Crystal  System  Functional  Remark  Result
polar orthorhombic (Pca21) HfO2 with In on 12.5% of the cation sites and compensating vacancies on 3.12% of the O sites  stress-free, one quasi-random Hf28In4O62 cell, uniform polarization reversal with oxygen crossing the cation planes, through Pbcm  DFT-LDA  the same calculation in r2SCAN+rVV10 missed its lab check; real films switch at far lower fields  homogeneous-switching coercive field from the path's steepest slope, forward 17.8 MV/cm; backward intrinsic coercive field (maximum-slope estimate from the switching path) 18.0 MV/cm
(0001)-oriented wurtzite AlN between short-circuited nitrogen-terminated TiN(111) electrodes  8 cation planes thick, rock-salt TiN strained to fit the film, abrupt single-domain model  r²SCAN+rVV10  not checked against measurements; an electrode reconstructed  out-of-plane polarization change ΔP_z from the layered hexagonal phase to the film-center structure at zero field 136.3 μC cm⁻²; out-of-plane strain at the film center relative to bulk with the same in-plane lattice parameters 0.1 %